Crystal	Space group	Method	Wavenumber of the lowest-lying optical phonon at the Brillouin zone centre (negative if imaginary) [cm⁻¹]
VMnAl₂	No. 216	DFT (PBEsol)	211.0